Simulation summary

formula; space group; theory; result
Au2La2Ge3; Cmcm; r²SCAN; "electric field gradient Vzz at Au -9.11 ×10²¹ V/m²; η of the EFG at Au 0.88; abs(CQ) for Au 120 MHz; highest zero-field quadrupole resonance frequency of the Au nuclei 67.5 MHz"
Au6K8O; R-3; r²SCAN; "electric field gradient Vzz at Au -15.8 ×10²¹ V/m²; η of the EFG at Au 0.22; abs(CQ) for Au 209 MHz; highest zero-field quadrupole resonance frequency of the Au nuclei 105 MHz"
AuI5; C2/c; r²SCAN+rVV10; "electric field gradient Vzz at Au -9.80 ×10²¹ V/m²; η of the EFG at Au 0.99; abs(CQ) for Au 130 MHz; highest zero-field quadrupole resonance frequency of the Au nuclei 74.6 MHz"
Ga6IrCoBa2; R-3m; r²SCAN; "electric field gradient Vzz at Ir -2.84 ×10²¹ V/m²; η of the EFG at Ir 0.00; abs(CQ) for Ir 56.1 MHz; highest zero-field quadrupole resonance frequency of the Ir nuclei 28.1 MHz"
Cs2Ac2IrO7; R-3c; r²SCAN; "electric field gradient Vzz at Ir 5.92 ×10²¹ V/m²; η of the EFG at Ir 0.02; abs(CQ) for Ir 117 MHz; highest zero-field quadrupole resonance frequency of the Ir nuclei 58.4 MHz"
Pt3Pd2Eu; P6/mmm; r²SCAN; "electric field gradient Vzz at Pt -14.3 ×10²¹ V/m²; η of the EFG at Pt 0.78"
PtPdLaSi; P4/nmm; r²SCAN; "electric field gradient Vzz at Pt -30.0 ×10²¹ V/m²; η of the EFG at Pt 0.00"
TaHgS2; R-3m; r²SCAN+rVV10; "electric field gradient Vzz at Hg 7.68 ×10²¹ V/m²; η of the EFG at Hg 0.00; abs(CQ) for Hg 71.9 MHz; highest zero-field quadrupole resonance frequency of the Hg nuclei 35.9 MHz"
LaNi2Ir; R3m; r²SCAN; "electric field gradient Vzz at Ir 30.7 ×10²¹ V/m²; η of the EFG at Ir 0.00"
GaPtLa; P-6m2; r²SCAN; "electric field gradient Vzz at Pt 43.7 ×10²¹ V/m²; η of the EFG at Pt 0.00"
Y6IrBr10; P-1; r²SCAN+rVV10; "electric field gradient Vzz at Ir 50.8 ×10²¹ V/m²; η of the EFG at Ir 0.08; abs(CQ) for Ir 1003 MHz; highest zero-field quadrupole resonance frequency of the Ir nuclei 502 MHz"
Ca2IrPd3As4; P-4m2; r²SCAN; "electric field gradient Vzz at Ir -10.9 ×10²¹ V/m²; η of the EFG at Ir 0.00"
Al3CuIr2ZrHf2; Amm2; r²SCAN; "electric field gradient Vzz at Hf 21.0 ×10²¹ V/m²; η of the EFG at Hf 0.19; abs(CQ) for Hf 1712 MHz; highest zero-field quadrupole resonance frequency of the Hf nuclei 366 MHz"
GaAuSr4; P4/mmm; r²SCAN+rVV10; "electric field gradient Vzz at Au -1.44 ×10²¹ V/m²; η of the EFG at Au 0.00; abs(CQ) for Au 19.0 MHz; highest zero-field quadrupole resonance frequency of the Au nuclei 9.52 MHz; electric field gradient Vzz at Ga -4.05 ×10²¹ V/m²"
AuLi4I5; R3m; r²SCAN+rVV10; "electric field gradient Vzz at Au 0.67 ×10²¹ V/m²; η of the EFG at Au 0.00; abs(CQ) for Au 8.89 MHz; highest zero-field quadrupole resonance frequency of the Au nuclei 4.45 MHz"
AgPt3B; P-6m2; r²SCAN; "electric field gradient Vzz at Pt -12.1 ×10²¹ V/m²; η of the EFG at Pt 0.14"
Au4Er; I4/m; r²SCAN; "electric field gradient Vzz at Au -8.13 ×10²¹ V/m²; η of the EFG at Au 0.64; abs(CQ) for Au 108 MHz; highest zero-field quadrupole resonance frequency of the Au nuclei 57.4 MHz"
InIrBa4; C2/c; r²SCAN; "electric field gradient Vzz at Ir -21.9 ×10²¹ V/m²; η of the EFG at Ir 0.50; abs(CQ) for Ir 432 MHz; highest zero-field quadrupole resonance frequency of the Ir nuclei 225 MHz"
Sn2Ir2Sr3; Pbcm; r²SCAN; "electric field gradient Vzz at Ir 26.2 ×10²¹ V/m²; η of the EFG at Ir 0.98; abs(CQ) for Ir 517 MHz; highest zero-field quadrupole resonance frequency of the Ir nuclei 297 MHz"
Al3IrNi2Zr3; P-62m; r²SCAN; "electric field gradient Vzz at Ir 15.2 ×10²¹ V/m²; η of the EFG at Ir 0.00; abs(CQ) for Ir 300 MHz; highest zero-field quadrupole resonance frequency of the Ir nuclei 150 MHz"
Sn2La6C; Fm-3m; r²SCAN; "electric field gradient Vzz at La -6.47 ×10²¹ V/m²; abs(CQ) for La 32.2 MHz; highest zero-field quadrupole resonance frequency of the La nuclei 6.90 MHz; electric field gradient Vzz at C -0.08 ×10²¹ V/m²; η of the EFG at C 0.00"
Ir5Rh2Mn; I4/mmm; r²SCAN; electric field gradient Vzz at Rh -0.22 ×10²¹ V/m²
Zn2Au6Ca; P6/mmm; r²SCAN; "electric field gradient Vzz at Au -22.8 ×10²¹ V/m²; η of the EFG at Au 0.25"
AlLa2Ge; P2_1/m; r²SCAN; "electric field gradient Vzz at Al 1.95 ×10²¹ V/m²; η of the EFG at Al 0.95; abs(CQ) for Al 6.92 MHz; highest zero-field quadrupole resonance frequency of the Al nuclei 1.84 MHz; electric field gradient Vzz at Ge -2.89 ×10²¹ V/m²; η of the EFG at Ge 0.49"
AuRu2Ti3; P4/mmm; r²SCAN; "electric field gradient Vzz at Au -2.56 ×10²¹ V/m²; η of the EFG at Au 0.00"
ordered Ba2.5Sr1.5Au; Ibam; r²SCAN; "electric field gradient Vzz at Au 0.79 ×10²¹ V/m²; η of the EFG at Au 0.57; abs(CQ) for Au 10.4 MHz; highest zero-field quadrupole resonance frequency of the Au nuclei 5.49 MHz"
AuPd2Sc2; P4/mbm; r²SCAN; "electric field gradient Vzz at Au 28.9 ×10²¹ V/m²; η of the EFG at Au 0.00; abs(CQ) for Au 382 MHz; highest zero-field quadrupole resonance frequency of the Au nuclei 191 MHz"
CuPt2Mg4; R-3m; r²SCAN; "electric field gradient Vzz at Pt 2.02 ×10²¹ V/m²; η of the EFG at Pt 0.00"
NiRhPtZn; I-4m2; r²SCAN; "electric field gradient Vzz at Pt 11.2 ×10²¹ V/m²; η of the EFG at Pt 0.00"
Mg17AuAl11; Cm; r²SCAN; "electric field gradient Vzz at Au 3.94 ×10²¹ V/m²; η of the EFG at Au 0.46; abs(CQ) for Au 52.1 MHz; highest zero-field quadrupole resonance frequency of the Au nuclei 26.9 MHz"
IrPd2Bi4; C2/m; r²SCAN; "electric field gradient Vzz at Ir 4.22 ×10²¹ V/m²; η of the EFG at Ir 0.47; abs(CQ) for Ir 83.3 MHz; highest zero-field quadrupole resonance frequency of the Ir nuclei 43.1 MHz"
tetradymite-type Sb2Te2Se; R-3m; r²SCAN+rVV10; "electric field gradient Vzz at Sb -0.51 ×10²¹ V/m²; η of the EFG at Sb 0.00; abs(CQ) for Sb 6.72 MHz; highest zero-field quadrupole resonance frequency of the Sb nuclei 2.02 MHz"